Computed values

HSE06 hybrid DFT run on monoclinic HfO2 [P21/c], Tc on Hf's site, charge +1, spin 1, about C1 symmetry, nucleus: O with 1 Tc at 1.99 Å and 2 Hf at 2.09 Å, 1.99 Å from the atom with the most spin finished: oxygen-17 hyperfine interaction tensor eigenvalue closest to zero = -1.43 MHz, principal component of A(¹⁷O) with the second-largest magnitude = 2.50 MHz, largest-magnitude principal value of the ¹⁷O hyperfine tensor = -8.66 MHz, core-polarisation term of the isotropic ¹⁷O HFCC = 1.47 MHz
r2SCAN meta-GGA run on amorphous gallium zinc oxide with an atomic Ga:Zn ratio of 1:2, O atom (bonded to 1 Ga and 3 Zn at 1.84 to 2.07 Å), pristine structure from quench run 7 (remark: such values missed their lab check; a learned potential made the glass) finished: ¹⁷O quadrupole coupling C_Q (eQV_zz/h) = 2.79 MHz, asymmetry ηQ of the quadrupole coupling tensor = 0.86
LAK on r²SCAN geometries run on amorphous indium zinc oxide with an atomic In:Zn ratio of 1:1, H atom (neighbours Zn at 1.65 Å (which has 3 O), In at 1.82 Å (4 O); nearest O at 2.72 and 2.91 Å) at an O vacancy holding one H (charge +1; as H on metal; the missing O was bonded to 1 In and 2 Zn; nearest metals Zn at 1.8 Å, In at 2.1 Å, Zn at 2.4 Å, Zn at 3.4 Å and Zn at 3.5 Å) (remark: such values missed their lab check, which had only other elements; a learned potential made the glass; the structure isn't a minimum in HSE06) finished: NQCC C_Q for ²H = 0.064 MHz, asymmetry ηQ of the quadrupole coupling tensor = 0.53
r2SCAN meta-GGA run on rutile TiO2 [P42/mnm], Mg on Ti's site next to a vacancy of O, charge 0 (remark: such values missed their lab check, which had only other elements) finished: Ti 2p EB(defective) − EB(pristine) in the initial-state picture for an atom 2.6 Å from the defect centre = -0.43 eV, Ti 2p EB(defective) − EB(pristine) in the initial-state picture for an atom 3.1 Å from the defect centre = -0.47 eV, Ti 2p EB(defective) − EB(pristine) in the initial-state picture for an atom 3.7 Å from the defect centre = -0.21 eV
HSE06 hybrid DFT run on cubic InP [F-43m, cubic], Ir at the In position, global-minimum configuration found for each charge state (remark: the spin is unsure) finished: (0/-1) charge transition level above the VBM at -1.5% hydrostatic volume change = 1.036 eV, (0/-1) charge transition level above the VBM at +1.5% hydrostatic volume change = 1.020 eV, ε(0/-1) − E_VBM at -2% (001) biaxial strain, lowest-energy orientation = 1.036 eV, ε(0/-1) − E_VBM at +2% (001) biaxial strain, lowest-energy orientation = 1.022 eV, Fermi level above EV at which the stable charge state changes between 0 and -1, for the lowest-energy defect orientation at -1% strain under uniaxial stress along [110] = 1.007 eV, Fermi level above EV at which the stable charge state changes between 0 and -1, for the lowest-energy defect orientation at +1% strain under uniaxial stress along [110] = 1.027 eV
HISS + one-dimensional multiphonon theory with HSE06 coupling run on wurtzite GaN, complex formed by In at the Ga position and H in an interstitial position, spin magnetic moments of 1 and 0 μB in charge states 0 and -1, respectively, metastable in charge state 0 (remark: one charge is never the lowest (negative U); the pair isn't bound at some charges; such values missed their lab check badly, and real capture can be far faster) finished: direct multiphonon electron capture cross-section at room temperature, charge state 0 = 6.7e-15 cm²
DD-r²SCAN run on hexagonal La2O3, complex formed by Si at the La position and Si at the La position, global-minimum configuration found for each charge state (remark: not checked against measurements) finished: lowest principal value of the force dipole tensor at defect charge q = 0 (positive when it dilates the crystal) = -18.1 eV, middle principal value of the elastic dipole tensor Pij at q = 0 (positive = expands the crystal) = -14.5 eV, P1 in the 0 charge state (elastic dipole principal values ordered P1 ≥ P2 ≥ P3, positive for dilatation of the crystal) = 0.6 eV
PBE0-D3(BJ)/SMD//B3LYP-D4 run on hydrolysis of Si(OSiH3)3–OH (a cluster mimicking SiO2) at the Si–O bond promoted by H2SO4(aq), extra explicit H2O: 3, etchant: 1 mol/L, preassociated, mechanism: associative (remark: this method missed its lab check; the change with temperature is unreliable) finished: per-bond log10 TST rate (rate in s⁻¹) for 1 M preassociated etchant at T = 80 °C = -0.6, per-bond log10 TST rate (rate in s⁻¹) for 1 M preassociated etchant at T = 160 °C = 0.2